Computed values

At the SG4 level, Nb substituting for Sc in Sc2PdCu2 (P4/mbm) (1 in 12) (remark: doubtful: it includes the strain energy of another functional's geometry) shows a substitution energy E_sub of 1.22 eV.
At the PBEsol level, an Al-on-Ge substitution (Al_{Ge}) in GeTe2 (I-4, tetragonal) (1/10 substitution) shows a substitution energy E_sub of -0.82 eV.
At the MACE-MPA-0 (machine-learned potential) level, a Ba-on-La substitution (Ba_{La}) in LaY2AlC (P2/m, monoclinic) (1/6 substitution) shows a substitution energy E_sub of 1.58 eV.
At the HSE06+D3(BJ) level, a Pb-on-Ta substitution (Pb_{Ta}) in 2H-TaS2 (1/8 substitution) (remark: doubtful: it includes the strain energy of another functional's geometry) shows a substitution energy E_sub of 5.56 eV.
According to r²SCAN, a Se-on-Cl substitution (Se_{Cl}) in PbFCl-type CaHCl (P4/nmm, tetragonal) (1/16 substitution) has a substitution energy E_sub of 3.09 eV.
At the PET-MAD-S 1.6 (machine-learned potential) level, a Mg-on-Ru substitution (Mg_{Ru}) (site 2 of 2) in 9R-BaRuO3 (1/6 substitution) shows a substitution energy E_sub of -3.21 eV.
At the PBEsol level, a Bi-on-Te substitution (Bi_{Te}) (6-fold site) in a sheet of As4S3Te3 (1/6 substitution) shows a substitution energy E_sub of 0.88 eV.
At the PBEsol level, P substituting for B (site 1 of 2) in Ta2CrB6 (P6/mmm) (1 in 24) shows a substitution energy E_sub of 4.08 eV.
At the PET-OMat-S+D3(BJ) (machine-learned potential) level, a Lu-on-In substitution (Lu_{In}) in InSiTe3 (P-31m, trigonal) (1/6 substitution) shows a substitution energy E_sub of -2.60 eV.
At the rVV10 level, a Ni-on-Ti substitution (Ni_{Ti}) in ZrTiTe4 (P2/m, monoclinic) (1/4 substitution) shows a substitution energy E_sub of 2.33 eV.
At the BEEF-vdW level, a Cd-on-Zn substitution (Cd_{Zn}) in Mg2ScZn (P4mm, tetragonal) (1/8 substitution) shows a substitution energy E_sub of 0.27 eV.
According to PET-OMAD-S (machine-learned potential), a Se-on-S substitution (Se_{S}) in Nb2SC MAX phase (P63/mmc, hexagonal) (1/8 substitution) has a substitution energy E_sub of 0.73 eV.
At the SG4 level, Cl substituting for P in chalcopyrite ZnSiP2 (I-42d) (1 in 16) shows a substitution energy E_sub of 1.44 eV.
At the HSE06 level, a Pb-on-In substitution (Pb_{In}) (12-fold site) in BaPt4In6 (P-6m2, hexagonal) (1/18 substitution) shows a substitution energy E_sub of 0.57 eV.
According to PET-OMAD-S (machine-learned potential), an As-on-Ge substitution (As_{Ge}) (4-fold site) in BaIrGe3 (I4mm, tetragonal) (1/15 substitution) has a substitution energy E_sub of -0.26 eV.
At the BEEF-vdW level, a Ta-on-Nb substitution (Ta_{Nb}) in Zr5NbCN5 (P4/mmm, tetragonal) (1/4 substitution) shows a substitution energy E_sub of 0.29 eV.